Computed values

According to rev-vdW-DF2 with spin-orbit coupling, a heterobilayer of SnSSe over SnS$_2$, stacked AbC AcB, with atomic planes Se, Sn, S from the bottom up in the upper layer (stacking notation starts at the bottom, capitals mark anions, common in-plane lattice imposed on the layers) (remark: not checked against measurements) has a valence band maximum relative to the vacuum above (at Γ) of -6.247 eV, a share of the valence band maximum on layer 1 from the bottom of 0.00 %, a share of the valence band maximum on layer 2 from the bottom of 100 %, a conduction band minimum relative to the vacuum above (at M) of -5.774 eV, a share of the conduction band minimum on layer 1 from the bottom of 62 % and a share of the conduction band minimum on layer 2 from the bottom of 38 %.
At the r2SCAN+rVV10 level, a single Mo adatom on Ta(110) with 0.25 ML Ge substituted into the top layer (remark: not checked against measurements; the adatom is metastable, as it's lower once it enters or rearranges the surface; it may sink or react before it hops; the clean slab's structure differs between functionals; the added element's arrangement is assumed) shows a barrier for exchange with a surface atom of 0.699 eV.
According to r²SCAN, an O atom (bonded to 2 Ga and 1 Zn; 2.97 Å from the defect) at interstitial H (charge -1; as H on metal; nearest metals Zn at 1.8 Å, In at 1.9 Å, Ga at 2.6 Å, Ga at 3.0 Å and In at 3.0 Å) in a-In–Ga–Zn–O with cation ratio In:Ga:Zn = 3:2:1 (remark: not checked against measurements; a learned potential made the glass; usually not the lowest form at this charge; without the cell's charged background, about 0.2 eV higher per unit of positive charge; with the core hole its sign may differ) has an initial-state O 1s binding-energy shift (relative to its element's mean in the defect-free film) of 0.06 eV and an initial-state O 1s binding-energy shift (relative to the same atom without the defect) of -0.07 eV.
According to DD-RSH-CAM, a substitutional Co impurity at the Y site (Co$_{\mathrm{Y}}$) in yttrium aluminum garnet (Y$_3$Al$_5$O$_{12}$) has a distance from the Co atom to its nearest neighbour, O (charge +2) of 1.94 Å, a displacement of the Co atom from the lattice site (charge +2) of 0.72 Å, a distance from the Co atom to its nearest neighbour, O (charge +1) of 1.91 Å, a displacement of the Co atom from the lattice site (charge +1) of 0.71 Å, a distance from the Co atom to its nearest neighbour, O (charge 0) of 2.02 Å and a displacement of the Co atom from the lattice site (charge 0) of 0.53 Å.
At the HSE06 ΔSCF level, an O atom (bonded to 1 Si at 1.62 Å and 1 Hf at 1.97 Å with an angle of 105°; 3.2 Å from the defect's centre; 0.4 Å into the amorphous SiO2 from the interface) at an O vacancy with 2 Al in place of 2 Hf beside it (charge -2; 1.3 Å into the monoclinic HfO2 from the interface) in a stack of monoclinic HfO2(001) on amorphous SiO2 (remark: atoms' shifts narrowly missed their lab check; one small model of the interface; includes a wider rearrangement of the stack; includes this model's interface dipole) shows a core-level O 1s binding-energy shift (relative to the mean line inside the monoclinic HfO2 without the defect) of -1.22 eV.
According to r²SCAN, a free-standing 1.18 nm diameter [2-1-10] nanowire of Pt2Al3 in P-3m1 (29 atoms per repeat, as Al17Pt12) (remark: this method missed its lab check on elements' work functions; partly reconstructed from the ideal cut) has a work function of 4.26 eV.
At the r2SCAN+rVV10 level, a free-standing (110) film of 8 cation layers cut from monoclinic (P21/c) Hf0.5Zr0.5O2 (Hf and Zr in alternate planes, with 1 HCl taken up on each face per 38 Å² cell) (remark: not checked against measurements; sensitive to the arrangement of H) shows a mean cation Bader charge in cation layer 1 (counted from the face with the higher vacuum level) of 2.61 e, a mean cation Bader charge in cation layer 2 (counted from the face with the higher vacuum level) of 2.67 e, a mean cation Bader charge in cation layer 3 (counted from the face with the higher vacuum level) of 2.66 e, a mean cation Bader charge in cation layer 4 (counted from the face with the higher vacuum level) of 2.66 e, a mean cation Bader charge in cation layer 5 (counted from the face with the higher vacuum level) of 2.66 e and a mean cation Bader charge in cation layer 6 (counted from the face with the higher vacuum level) of 2.66 e.
According to optB88-vdW//rev-vdW-DF2, the PtCl₂(CO)₂* → PtCl(CO)₂* + Cl* elementary reaction on Si-terminated PtSi ((011) facet, axes b < a < c) with an Pt precoverage of 17.7 per nm² (lateral cell area: 1.58 nm²) (remark: the same calculation in rev-vdW-DF2 missed its lab check on clean surfaces' barriers; the surface itself rearranges; an adsorbed state may be short-lived) has an activation barrier from the adsorbed reactant of 0.23 eV.